At the r2SCAN+D3(BJ) level, Ga₂Se₅ in C2/m shows an average electron effective mass of 0.23 mₑ.